First-principles data

SCAN run on tetragonal Mg2Pt9Sn [#123] finished: near-Fermi-level density of states (DOS, window half-width ≈ 0.4 eV) = 0.597 states/eV per atom
HISS run on NbRh3 [Pm-3m] finished: near-Fermi-level density of states (DOS, window half-width ≈ 0.4 eV) = 0.344 states/eV per atom
LDA run on orthorhombic Ru2Si [#62], Pb substituting for Ru (Pb_{Ru}) (site 2 of 2), 1 out of 16 finished: near-Fermi-level density of states (DOS, window half-width ≈ 0.4 eV) = 0.758 states/eV per atom
MS1 run on Rh6CuAl5 [C2/m], neutral Cu-on-Rh antisite (next to 6 Al and 2 Cu), 36-atom cell finished: near-Fermi-level density of states (DOS, window half-width ≈ 0.4 eV) = 0.221 states/eV per atom
HSE06 run on tetragonal FeGa4Al [#140], Cd substituting for Al (Cd_{Al}), 1 out of 4 finished: near-Fermi-level density of states (DOS, window half-width ≈ 0.4 eV) = 0.307 states/eV per atom, spin polarization near the Fermi level = -21.84 %, total spin moment m_s of the cell = 8.768 Bohr magnetons, largest on-site spin moment = 2.605 Bohr magnetons
PBEsol run on rhombohedral Ba3SrPt [#166], Ca substituting for Sr (Ca_{Sr}), 1 out of 7 finished: near-Fermi-level density of states (DOS, window half-width ≈ 0.4 eV) = 0.778 states/eV per atom
HSE12s run on tetragonal Nb3Ru7Ir2 [#115] finished: near-Fermi-level density of states (DOS, window half-width ≈ 0.4 eV) = 0.798 states/eV per atom
optB86b-vdW run on TaWRu6 [P4/mmm], neutral Ta vacancy, 32-atom cell finished: near-Fermi-level density of states (DOS, window half-width ≈ 0.4 eV) = 1.153 states/eV per atom
HSE12s run on tetragonal Ti6CON [#102] finished: near-Fermi-level density of states (DOS, window half-width ≈ 0.4 eV) = 0.366 states/eV per atom
PBEsol run on monoclinic La2Ir2Ni [#12], Pt substituting for Ir (Pt_{Ir}), 1 out of 12 finished: near-Fermi-level density of states (DOS, window half-width ≈ 0.4 eV) = 0.668 states/eV per atom
PBEsol run on CaPd2Sn [P63/mmc], Zn substituting for Sn, 1 in 8 finished: near-Fermi-level density of states (DOS, window half-width ≈ 0.4 eV) = 0.487 states/eV per atom
vdW-DF-C09 run on 4Hb-tantalum disulphide, Au substituting for Ta (Au_{Ta}) (site 1 of 2), 1 out of 12 finished: near-Fermi-level density of states (DOS, window half-width ≈ 0.4 eV) = 0.529 states/eV per atom